Computed values

formula & space group & functional & phonon cutoff frequency [THz] & direction-averaged v$_{ST}$ [km s⁻¹] & direction-averaged v$_{FT}$ [km s⁻¹] & directionally averaged longitudinal sound velocity [km s⁻¹] \\
\hline
corundum-type Ga$_2$O$_3$ & - & PBEsol (partly with r2SCAN force constants) & 20.4 & 3.70 & 4.10 & 7.47 \\
zinc-blende AlAs & - & PBEsol (partly with r2SCAN force constants) & 11.7 & 3.04 & 3.55 & 5.84 \\
zinc-blende CdTe & - & r²SCAN & 4.84 & 1.53 & 1.85 & 3.28 \\
zinc-blende AlP & F-43m & r²SCAN & 15.0 & 4.45 & 5.18 & 8.34 \\
rock-salt MgO & - & HSE06 (partly with r2SCAN force constants) & 21.6 & 5.67 & 6.36 & 9.89 \\
C & Fd-3m & r²SCAN & 40.4 & 12.1 & 12.7 & 18.3 \\
rutile SnO2 & P42/mnm & r²SCAN & 23.0 & 3.39 & 4.44 & 7.32 \\
rutile GeO$_2$ & P4$_2$/mnm & PBEsol (partly with r2SCAN force constants) & 24.9 & 4.20 & 5.38 & 8.66 \\